Computed values

* SiH2(NHtBu)2 adsorbed on amorphous HfO2 with 6.7 OH per nm², undissociated, 0.42 molecules/nm²: r2SCAN+rVV10 (remark: one small patch, and a learned potential made the glass) shortest adsorbate–surface N–Hf distance 2.81 Å, O-H(surf)···N hydrogen bond length (shortest, H···N) 1.72 Å, largest change in silicon-nitrogen bond length on adsorption 0.059 Å, largest change in carbon-nitrogen bond length on adsorption 0.030 Å, largest change in nitrogen-hydrogen bond length on adsorption 0.025 Å